Calculated properties

At the ωB97M-V//ωB97X-D3(BJ) level, the gas-phase dissociative electron attachment e⁻ + ScCl2(OEt) → ScCl(OEt) + Cl⁻ (remark: not checked against measurements) shows a thermochemical threshold energy at 0 K of 1.65 eV.
According to PBE0-D3(BJ)//ωB97X-D3(BJ), the gas-phase dissociative electron attachment e⁻ + MoO2EtCl → Mo(O)EtCl⁻ (rearranged) + O (remark: not checked against measurements) has a thermochemical threshold energy at 0 K of 3.91 eV.
At the PBE0-D3(BJ)//ωB97X-D3(BJ) level, the gas-phase dissociative ionization e⁻ + Si(O)Me → SiMe + O⁺ + 2 e⁻ (remark: not checked against measurements) shows a thermochemical threshold energy at 0 K of 19.83 eV.
According to r2SCAN-D4//ωB97X-D3(BJ), the gas-phase dissociative ionization e⁻ + ZnMe(OiPr) → ZnMe⁺ + OiPr + 2 e⁻ (remark: not checked against measurements) has a thermochemical threshold energy at 0 K of 11.09 eV.
According to PBE0-D3(BJ)//ωB97X-D3(BJ), neutral loss of SiH3 on electron ionization of gaseous Ga(SiH3)3 (products: Ga(SiH3)2⁺ + SiH3 + 2 e⁻) (remark: not checked against measurements) has a thermochemical threshold energy at 0 K of 9.00 eV.
According to B2GP-PLYP-D3(BJ)//ωB97X-D3(BJ), the gas-phase dissociative electron attachment e⁻ + B(CH2Ph)Cl2 → B(CH2Ph)Cl + Cl⁻ (remark: not checked against measurements) has a thermochemical threshold energy at 0 K of 1.65 eV.
According to B2GP-PLYP-D3(BJ)//ωB97X-D3(BJ), the electron-induced heterolytic cleavage V(O)H → VH⁺ + O⁻ in the gas phase (remark: not checked against measurements) has a thermochemical threshold energy at 0 K of 12.06 eV.
At the ωB97M-V//ωB97X-D3(BJ) level, the gas-phase dissociative electron attachment e⁻ + InH2(NEtMe) → InH(NEtMe) + H⁻ (remark: not checked against measurements) shows a thermochemical threshold energy at 0 K of 2.31 eV.
According to B2GP-PLYP-D3(BJ)//ωB97X-D3(BJ), the gas-phase dissociative ionization e⁻ + Rh(Me-amd)(CO) → Rh(Me-amd) + CO⁺ + 2 e⁻ (Me-amd: N,N'-dimethylacetamidinato) (remark: not checked against measurements; a ground state's spin is unsure; spin-contaminated) has a thermochemical threshold energy at 0 K of 16.76 eV.
According to B2GP-PLYP-D3(BJ)//ωB97X-D3(BJ), the gas-phase dissociative electron attachment e⁻ + WO2Me2 → W(O)Me2 + O⁻ (remark: not checked against measurements; a ground state's spin is unsure) has a thermochemical threshold energy at 0 K of 6.56 eV.
According to B2GP-PLYP-D3(BJ)//ωB97X-D3(BJ), the gas-phase ion-pair formation e⁻ + EtCOMe → CH3CO⁺ + C2H5⁻ + e⁻ (parent molecule: 2-butanone) (remark: not checked against measurements) has a thermochemical threshold energy at 0 K of 10.68 eV.
According to PBE0-D3(BJ)//ωB97X-D3(BJ), the gas-phase dissociative ionization e⁻ + WO2(OH)(OtBu) → WO2(OH) + OtBu⁺ (rearranged) + 2 e⁻ (remark: not checked against measurements) has a thermochemical threshold energy at 0 K of 10.65 eV.
According to B2GP-PLYP-D3(BJ)//ωB97X-D3(BJ), the electron-induced heterolytic cleavage PtOCl2 → PtCl2⁺ + O⁻ in the gas phase (remark: not checked against measurements; a ground state's spin is unsure) has a thermochemical threshold energy at 0 K of 11.62 eV.
According to ωB97M-V//ωB97X-D3(BJ), the gas-phase dissociative electron attachment e⁻ + ZrF3Cl → ZrF2Cl⁻ + F (remark: not checked against measurements) has a thermochemical threshold energy at 0 K of 5.47 eV.
At the PBE0-D3(BJ)//ωB97X-D3(BJ) level, the gas-phase dissociative electron attachment e⁻ + CuH(hfac) → Cu(hfac)⁻ + H (hfac: hexafluoroacetylacetonato) (remark: not checked against measurements; the double hybrid and the other functionals disagree) shows a thermochemical threshold energy at 0 K of 0.23 eV.
At the B2GP-PLYP-D3(BJ)//ωB97X-D3(BJ) level, the RuF + F⁺ + 2e⁻ channel in the electron ionization of gas-phase RuF2 (remark: not checked against measurements) shows a thermochemical threshold energy at 0 K of 22.56 eV.
At the ωB97M-V//ωB97X-D3(BJ) level, the gas-phase dissociative electron attachment e⁻ + HfCl2I → HfClI + Cl⁻ (remark: not checked against measurements; spin-contaminated) shows a thermochemical threshold energy at 0 K of 1.48 eV.
At the B2GP-PLYP-D3(BJ)//ωB97X-D3(BJ) level, the gas-phase ion-pair formation e⁻ + GaMe2(iBu) → GaMe(iBu)⁺ + CH3⁻ + e⁻ (remark: not checked against measurements) shows a thermochemical threshold energy at 0 K of 8.82 eV.
At the CCSD(T)//ωB97X-D3(BJ) level, the gas-phase dissociative electron attachment e⁻ + GaH2(SiMe3) → GaH(SiMe3) + H⁻ (remark: not checked against measurements) shows a thermochemical threshold energy at 0 K of 2.60 eV.
At the r2SCAN-D4//ωB97X-D3(BJ) level, the gas-phase dissociative electron attachment e⁻ + SeMe → Se⁻ + CH3 (remark: not checked against measurements) shows a thermochemical threshold energy at 0 K of 0.56 eV.
At the CCSD(T)//ωB97X-D3(BJ) level, the gas-phase dissociative electron attachment e⁻ + ScCl2 → ScCl + Cl⁻ (remark: not checked against measurements; a ground state's spin is unsure) shows a thermochemical threshold energy at 0 K of 1.30 eV.
According to r2SCAN-D4//ωB97X-D3(BJ), the gas-phase ion-pair formation e⁻ + InMe2(SiCl3) → InMe2⁺ + SiCl3⁻ + e⁻ (remark: not checked against measurements) has a thermochemical threshold energy at 0 K of 5.77 eV.
According to ωB97M-V//ωB97X-D3(BJ), the gas-phase ion-pair formation e⁻ + AuMe3 → AuMe2⁻ + CH3⁺ + e⁻ (remark: not checked against measurements) has a thermochemical threshold energy at 0 K of 8.76 eV.
At the r2SCAN-D4//ωB97X-D3(BJ) level, the gas-phase dissociative ionization e⁻ + SbCl2 → SbCl + Cl⁺ + 2 e⁻ (remark: not checked against measurements) shows a thermochemical threshold energy at 0 K of 16.30 eV.